Formula & Symmetry & System & Method & CBM depth below vacuum [eV] \\
\hline
GaBAs2 & R3m & (11-20) surface, 7.4 Å film & HSE03 & 4.17 \\
Ga$_3$AsN$_2$ & Cmc2$_1$ & (110) face, t$_{film}$ = 10.3 Å & HSE03 & 3.87 \\